rev-vdW-DF2 run on the reaction Ru(CH3C(O)CHC(CH2)O)(acac)* → Ru(acac)* + CH3C(O)CHC(CH2)O* on Ru(10-15), acac: acetylacetonate (remark: this method puts whole depositions too far uphill) finished: ΔrE for separately adsorbed species = -0.16 eV
r2SCAN+rVV10 run on OH-terminated amorphous HfO2 (6.7 OH nm⁻²), reaction [C4H9O3P]H* + Hf(OtBu)4 → [C4H9O3P]Hf(OtBu)3* + tBuOH (Hf(OtBu)4 = tetrakis(tert-butoxo)hafnium) at a full inhibitor layer of butylphosphonic acid (bound by BuPO3H2 + OH* → PC4H10O3* + H2O; 3.3 per nm²), less one molecule per cell,, 1.19 nm² supercell (remark: not checked against measurements; one patch of a glass that a learned potential made; other bonds change too) finished: ΔE_rxn (separated reactants → adsorbed products) = -1.15 eV, E(separated products) − E(separated reactants) = -0.34 eV
r2SCAN+rVV10//rev-vdW-DF2 run on surface reaction CH3CO_ads → CH3_ads + CO_ads over Ir(211) (remark: not checked against measurements) finished: ΔrE for separately adsorbed species = -0.97 eV
optB88-vdW//rev-vdW-DF2 run on the reaction AlClI* → AlI* + Cl* on Al-terminated Al3Ti(110) (remark: this method puts whole depositions too far uphill) finished: ΔrE for separately adsorbed species = 0.38 eV
r2SCAN on r2SCAN+rVV10 geometries run on OSG network (SiCOH) of composition Si30C10O55H30 with a third as many CH3 groups as silicon atoms, reaction Si-CH3 + HCl → Si-Cl + CH4 of one molecule with one Si-CH3 bond, one bond chosen as representative, 1.83 Å long, coordination 3 O + 1 C at the attacked Si and 3 H + 1 Si at the leaving C, angles to the bond at that C 110°, 110°, 112° (remark: the same calculation in r2SCAN+rVV10 missed its lab check on reaction energies; the glass is a bond-switching model) finished: E_products − E_reactants (free molecule and empty glass as reactants, byproduct removed to the gas phase) = -0.99 eV
optB88-vdW//rev-vdW-DF2 run on formation of Al(N(CH3)2)* and F* from Al(N(CH3)2)F* on the NiAl(110) surface terminated by aluminum and nickel (remark: this method puts whole depositions too far uphill) finished: ΔrE for separately adsorbed species = 1.15 eV
optB88-vdW//rev-vdW-DF2 run on CH2CHO(ads) → CH2CO(ads) + H(ads) on the Mo(110) surface (remark: not checked against measurements) finished: ΔrE for separately adsorbed species = -0.28 eV
r2SCAN+rVV10//rev-vdW-DF2 run on splitting of cyclo[C(CH2CH3)(SiCl2)CHCHCHCH] into cyclo[C(CH2CH3)(SiCl)CHCHCHCH] and atomic chlorine on silicon-terminated IrSi(011) (all species adsorbed, axes b < a < c) (remark: not checked against measurements) finished: ΔrE for separately adsorbed species = -0.04 eV